PET-OMAD-S (machine-learned potential) gives neutral H at an interstitial site in tantalum pentoxide [Cmmm] (Ta-rich case, periodic cell with 28 atoms) a formation energy of -0.44 eV. DFT (PBEsol) gives a neutral missing P atom in In<sub>2</sub>PSb [P-4m2] (pure-element reservoirs, 32-atom supercell) a formation energy of 2.09 eV.